1. rhombohedral Al₃LuO₆ (space group R3): SevenNet-l3i5 (machine-learned potential) (remark: without LO-TO splitting) highest-frequency Γ mode without LO–TO splitting 719 cm-1